Simulation summary

## Ta6Mo5Cr (Immm)
r²SCAN results
Ta 5d contribution to N(E_F) in states per eV per Ta atom: 0.36
Mo 4d contribution to N(E_F) in states per eV per Mo atom: 0.51
Cr 3d contribution to N(E_F) in states per eV per Cr atom: 0.65

## Nb2Pd8As (Immm, orthorhombic)
r²SCAN results
Nb 4d contribution to N(E_F) in states per eV per Nb atom: 1.11
Pd 4d contribution to N(E_F) in states per eV per Pd atom: 0.20
As 4s contribution to N(E_F) in states per eV per As atom: 0.033
As 4p contribution to N(E_F) in states per eV per As atom: 0.31

## Zr2MnGe2 (P4/mbm, tetragonal)
r²SCAN results
Zr 4d contribution to N(E_F) in states per eV per Zr atom: 0.89
Mn 3d contribution to N(E_F) in states per eV per Mn atom: 0.93
Ge 4s contribution to N(E_F) in states per eV per Ge atom: 0.006
Ge 4p contribution to N(E_F) in states per eV per Ge atom: 0.090

## YPtAl11 (C2/m, monoclinic)
r²SCAN results
Y 4d contribution to N(E_F) in states per eV per Y atom: 0.76
Pt 5d contribution to N(E_F) in states per eV per Pt atom: 0.24
Al 3p contribution to N(E_F) in states per eV per Al atom: 0.26

## NbVTe4 (P2/m, monoclinic)
r2SCAN+rVV10 results
Nb 4d contribution to N(E_F) in states per eV per Nb atom: 0.42
V 3d contribution to N(E_F) in states per eV per V atom: 0.67
Te 5s contribution to N(E_F) in states per eV per Te atom: 0.005
Te 5p contribution to N(E_F) in states per eV per Te atom: 0.15

## high-pressure monoclinic niobium trisulfide
r2SCAN+rVV10 results
Nb 4d contribution to N(E_F) in states per eV per Nb atom: 0.28
S 3p contribution to N(E_F) in states per eV per S atom: 0.049

## CoSi2 (Cmce)
r²SCAN results
Co 3d contribution to N(E_F) in states per eV per Co atom: 0.36
Si 3p contribution to N(E_F) in states per eV per Si atom: 0.11

## Cr2As3 (C2/m, monoclinic)
r²SCAN results
Cr 3d contribution to N(E_F) in states per eV per Cr atom: 0.25
As 4s contribution to N(E_F) in states per eV per As atom: 0.011
As 4p contribution to N(E_F) in states per eV per As atom: 0.19

## ordered TiPdCuIn0.5Al0.5 (P-4m2, tetragonal)
r²SCAN results
Ti 3d contribution to N(E_F) in states per eV per Ti atom: 1.21
Pd 4d contribution to N(E_F) in states per eV per Pd atom: 0.19
Cu 3d contribution to N(E_F) in states per eV per Cu atom: 0.16
In 5s contribution to N(E_F) in states per eV per In atom: 0.013
In 5p contribution to N(E_F) in states per eV per In atom: 0.19
Al 3p contribution to N(E_F) in states per eV per Al atom: 0.31

## Sc5Pt6Al (Immm)
r²SCAN results
Sc 3d contribution to N(E_F) in states per eV per Sc atom: 0.47
Pt 5d contribution to N(E_F) in states per eV per Pt atom: 0.25
Al 3p contribution to N(E_F) in states per eV per Al atom: 0.38

## NbWSe4 (P-6m2, hexagonal)
r2SCAN+rVV10 results
Nb 4d contribution to N(E_F) in states per eV per Nb atom: 0.55
W 5d contribution to N(E_F) in states per eV per W atom: 0.054
Se 4p contribution to N(E_F) in states per eV per Se atom: 0.042

## Zr3RhS (Cmcm)
r²SCAN results
Zr 4d contribution to N(E_F) in states per eV per Zr atom: 0.47
Rh 4d contribution to N(E_F) in states per eV per Rh atom: 0.26
S 3p contribution to N(E_F) in states per eV per S atom: 0.043

## Ca2ZnGa (P4/mmm, tetragonal)
r²SCAN results
Ca 3d contribution to N(E_F) in states per eV per Ca atom: 0.43
Zn 3d contribution to N(E_F) in states per eV per Zn atom: 0.006
Ga 4s contribution to N(E_F) in states per eV per Ga atom: 0.043
Ga 4p contribution to N(E_F) in states per eV per Ga atom: 0.69

## Zr2CBi (R3m)
r²SCAN results
Zr 4d contribution to N(E_F) in states per eV per Zr atom: 0.52
C 2p contribution to N(E_F) in states per eV per C atom: 0.070
Bi 6s contribution to N(E_F) in states per eV per Bi atom: 0.014
Bi 6p contribution to N(E_F) in states per eV per Bi atom: 0.51

## AgCoTe2 (R-3m)
r2SCAN+rVV10 results
Ag 4d contribution to N(E_F) in states per eV per Ag atom: 0.016
Co 3d contribution to N(E_F) in states per eV per Co atom: 0.57
Te 5s contribution to N(E_F) in states per eV per Te atom: 0.037
Te 5p contribution to N(E_F) in states per eV per Te atom: 0.30

## CaPdZn2Ga (Imm2, orthorhombic)
r²SCAN results
Ca 3d contribution to N(E_F) in states per eV per Ca atom: 0.44
Pd 4d contribution to N(E_F) in states per eV per Pd atom: 0.22
Zn 3d contribution to N(E_F) in states per eV per Zn atom: 0.011
Ga 4s contribution to N(E_F) in states per eV per Ga atom: 0.058
Ga 4p contribution to N(E_F) in states per eV per Ga atom: 0.66